DFT results

[r2SCAN] HfRh₆SiP₃ (#174): P 3p orbital occupancy per atom = 3.4, normalized first moment of the occupied P 3p projected density of states about EF = -5.46 eV
[r2SCAN] Li8PdO6 (R-3): electron DOS mass mde = 8.3 mₑ, CB effective density of states at 300 K = 6.1e+20 cm⁻³, ΔE to next CB = 0.17 eV, mh* = 3.4 mₑ, density of states effective mass of holes = 8.2 mₑ, effective DOS Nv (T = 300 K) = 5.9e+20 cm⁻³
[r2SCAN] Ba₂EuNpO₆ (#14): theoretical width of the forbidden gap in the insulating spin sub-band = 3.41 eV
[r2SCAN] Sr2Pt6BP (R-3m): Pt 5d orbital occupancy per atom = 9.0, normalized first moment of the occupied Pt 5d projected density of states about EF = -3.56 eV, B 2p orbital occupancy per atom = 2.8, normalized first moment of the occupied B 2p projected density of states about EF = -4.95 eV, P 3p orbital occupancy per atom = 3.7, normalized first moment of the occupied P 3p projected density of states about EF = -5.37 eV